Calculated properties

formula	space group	functional	remark	energy of mixing from AuAl and AgAl in the P4/nmm structure [meV/atom]
AgAuAl2	#99	MS2	doubtful: it includes the strain energy of another functional's geometry	4.479